Calculated properties

| compound | space group | method | remark | CBM effective mass [m0] |
|---|---|---|---|---|
| NaIBr₃ | P-1 | DFT-PBEsol | doubtful | 1.25 |